Calculated properties

Within r2SCAN, Ta7W (C2/m) is found to have a mean distance from the W site to its 8 nearest neighbours of 2.810 Å.
WPtS2Se2 (Cm) was studied in r2SCAN+D3(BJ), where its mean distance from the W site to its 8 nearest neighbours equals 2.617 Å.